## amorphous HfO2 with 6.7 OH per nm², tetrakis(dimethylamido)hafnium adsorbed on a full inhibitor layer of 1,2-ethanedithiol (bound by ethanedithiol + OH* → C2H5S2* + H2O; 3.3 per nm²), 1.19 nm² cell
optB88-vdW//r2SCAN+rVV10 results
remark: not checked against measurements; one patch of a glass that a learned potential made
molecular ΔE_ads (negative for binding): -1.04 eV

## bare Cu(100) surface, reaction HfCl4 → HfCl3* + Cl* at a full inhibitor layer of butanethiol (bound by BuSH → C4H9S* + ½ H2; 5.9 per nm²), in-plane cell area 1.01 nm², pressure of the gas 10 Pa
transition-state theory on rev-vdW-DF2//r2SCAN+rVV10 results
remark: not checked against measurements; an inhibitor lifts off the surface, over an unknown barrier; includes a rearrangement of the surface; the inhibitors move aside, over an unknown barrier; with estimated vibrations
lg(k/s⁻¹) for the reaction starting from the adsorbed state, 250 °C: -5.2

## bare W(110) surface, reaction Hf(MeCp)2Me2 → C14H19Hf* + H* (by C-H scission; Hf(MeCp)2Me2 = dimethylbis(methylcyclopentadienyl)hafnium) at a full inhibitor layer of acetic acid (bound by AcOH → C2H3O2* + ½ H2; 7.4 per nm²), less one molecule per cell,, 1.48 nm² supercell
r2SCAN+rVV10 results
remark: not checked against measurements; a product has no bond to the surface, and might desorb
reaction energy from the separated reactants to the adsorbed products: 0.70 eV

## amorphous SiO2 film surface with an areal OH density of 4.1/nm², H2 adsorbed on a full inhibitor layer of CF3COOH (bound by CF3COOH + OH* → C2O2F3* + H2O; 3.4 per nm²), 1.45 nm² supercell
transition-state theory on optB88-vdW//r2SCAN+rVV10 results
remark: r2SCAN+rVV10 missed its lab check on layers' densities and losses; one patch of a glass that a learned potential made; the slab has a lower form
Arrhenius E_a for molecular desorption at 250 °C: 0.07 eV
log10[k_des,mol (s⁻¹)] at 150 °C: 11.8
log10[k_des,mol (s⁻¹)] at 250 °C: 11.9
log10[k_des,mol (s⁻¹)] at 350 °C: 12.0
log10[k_des,mol (s⁻¹)] at 450 °C: 12.1

## amorphous Si3N4 surface with 4.3 NH2 nm⁻² and 4.3 NH nm⁻², reaction [C6H5O]* + Ru(EtCp)2 → EtCp* + [C6H5O]Ru(EtCp) (Ru(EtCp)2 = bis(ethylcyclopentadienyl)ruthenium) at a full inhibitor layer of phenol (bound by phenol → C6H5O* + H*; 1.7 per nm²), less one molecule per cell,, in-plane cell area 1.16 nm², pressure of the gas 10 Pa
transition-state theory on rev-vdW-DF2//r2SCAN+rVV10 results
remark: not checked against measurements; from a constrained structure, not a true saddle; its edge-sharing tetrahedra may be unusually reactive; one patch of a glass that a learned potential made; the final products' energy is unknown; the slab has a lower form; with estimated vibrations
lg(r_net / s⁻¹) per site, competing pathways excluded, T = 150 °C: -51.3
lg(r_net / s⁻¹) per site, competing pathways excluded, T = 250 °C: -41.8
lg(r_net / s⁻¹) per site, competing pathways excluded, T = 350 °C: -35.3

## clean TiN(100), dicarbonyl(cyclopentadienyl)(ethyl)ruthenium adsorbed on a full inhibitor layer of acetic acid (bound by AcOH → C2H3O2* + ½ H2; 5.6 per nm²), 1.78 nm² supercell
rev-vdW-DF2//r2SCAN+rVV10 results
remark: not checked against measurements
molecular ΔE_ads (negative for binding): -0.36 eV

## bare Ru(0001) surface, reaction Hf(NMe2)4 → Hf(NMe2)3* + NMe2* (Hf(NMe2)4 = tetrakis(dimethylamido)hafnium) at a full inhibitor layer of 1-hexene (bound by BuCHCH2 → C6H11* + ½ H2; 4.4 per nm²), in-plane cell area 1.57 nm², pressure of the gas 10 Pa
transition-state theory on optB88-vdW//r2SCAN+rVV10 results
remark: not checked against measurements; from a constrained structure, not a true saddle; with estimated vibrations
lg(k/s⁻¹) for the reaction starting from the adsorbed state, 250 °C: -33.6